[r2SCAN-L] ZrAgAl (#63), (110)-oriented surface, d_slab = 9.1 Å (remark: doubtful: it includes the strain energy of another functional's geometry): surface energy = 1.66 J/m2
[rev-vdW-DF2] La3RhIn3Sn2 (#189), (10-10)-oriented surface, d_slab = 19.9 Å: work function = 3.32 eV
[r²SCAN] SrIn2P2 (#166), (11-20)-oriented surface, d_slab = 8.2 Å: mean distance to the nearest neighbour = 2.621 Å, distance between the film's outermost nuclei = 6.277 Å, shortest distance between two atoms = 2.457 Å
[r2SCAN+SOC] TaNbSi3C5 (P3m1), Sb substituting for Ta, 1 in 4: density of states within about 0.4 eV of the Fermi level = 0.279 states/eV per atom
[PBEsol] YInAl2N4 (I-4), neutral Y vacancy, 40-atom cell: net spin moment of the cell = 3 μB, largest spin moment on one atom = 0.453 μB
[r²SCAN] Nb2Pt (#140), (101)-oriented surface, d_slab = 12.0 Å: work function = 4.33 eV
[r²SCAN] Zr5S2 (#15), (001)-oriented surface, d_slab = 6.4 Å: surface energy = 1.62 J/m2
[LDA] CsLaTe2 (#166): calculated widest gap near the Fermi level = 1.462 eV, calculated gap between filled and empty levels = 1.462 eV
[HISS] La8PtAs3Te4 (#166), neutral native Te interstitial, 32-atom supercell: density of states within about 0.4 eV of the Fermi level = 0.406 states/eV per atom
[r2SCAN+D3(BJ)-ATM] IrIn8O8 (#139), neutral O monovacancy, vs. pure elements, 34 atoms/cell (remark: doubtful: it includes the strain energy of another functional's geometry): formation energy = 2.58 eV
[r2SCAN+D3(BJ)] TiMo3Se6Te2 (Imm2), P substituting for Se (next to 3 Mo), 1 in 12: substitution energy = 1.19 eV
[PBEsol] Ta4Mo2Zn3Ga (Amm2): volume = 15.5 Å³/atom
[PBEsol] TiVO4, (010) slab, thickness ≈ 8 Å, indexed as {100} in the underlying tetragonal cell, S substituted for the outermost O: mean distance to the nearest neighbour = 1.858 Å, height between the outermost atoms = 8.212 Å, distance from a replaced site to the nearest atom of the rest of the film = 2.334 Å
[HSE06] Rb2SiS3 (#12), substitutional Ge impurity at the Si site, 1 of 6 replaced: lattice constant a = 13.53 Å, lattice constant b = 6.934 Å, lattice constant c = 9.761 Å, mean distance from the doped site to its 4 nearest neighbours = 2.223 Å, change in volume per atom = 0.660 %
[r²SCAN] HfZrNb2Sn2 (#107), substitutional Al impurity at the Sn site (next to 4 Hf, 4 Nb and 1 Zr), 1 of 10 replaced: substitution energy = 0.24 eV
[r²SCAN] double perovskite Ba2LuIrO6, neutral O monovacancy, 30-atom supercell: mean outward shift of the defect site's first shell of neighbours = 0.029 Å, largest shift of a host atom = 0.134 Å